C₁₃H₁₈N₄O₂ [P-1]; r2SCAN+rVV10; conduction-band effective mass 9.50 m_0
Cl6 Cs2 Tl1 Y1 [P2₁/c]; r2SCAN+rVV10; energy separation ΔE to the next valence band 0.00 eV
Cs3 Na1 Te6 U2 [C2/m]; r2SCAN+rVV10; Vzz(Na) 0.18 ×10²¹ V/m²; sodium electric field gradient (EFG) asymmetry parameter 0.69; magnitude of the Na quadrupole coupling constant 0.453 MHz; highest ν_NQR(Na) 0.244 MHz
Rb3Ge2Br7 [P21/c]; r2SCAN+rVV10 shifted to the HSE06 gap; refractive index for 589 nm light polarised at an angle of 7° to the a-axis 1.99; RI at 589 nm (close to the ab-plane normal) 2.03; index of refraction for b-polarized light (589 nm) 2.08